Calculated properties

Cu2Al3 as a non-crystalline solid, formed by rapid cooling of the melt by GGA-PBEsol (remark: a learned potential made the glass) -> shortest Cu–Cu nearest-neighbor distance 2.41 Å, shortest Cu–Al nearest-neighbor distance 2.35 Å, shortest Al–Al nearest-neighbor distance 2.58 Å